YAG (Y<sub>3</sub>Al<sub>5</sub>O<sub>12</sub>)
functional: vdW-DF2
a-axis lattice constant: 12.254 Å
experimental value: a = 12.02 Å (garnet)

Gd(NO3)(OH)2 (P21)
functional: r2SCAN
a-axis lattice constant: 6.324 Å
lattice parameter b: 3.722 Å
c-axis length: 7.739 Å
β angle: 96.48 deg